DFT results

Formula; Space group; Case; Functional; Highest atom-resolved magnetic moment [μ_B]; Minimum atomic magnetic moment m_min (negative when opposite to the largest moment) [μ_B]; Signed sum of atomic magnetic moments in the 3-atom cell [μ_B]
Ni; Fm-3m; free-standing 0.52 nm thick (100) film, 3 atomic layers; RPBE on rescaled PBEsol geometries; 0.74; 0.66; 2.14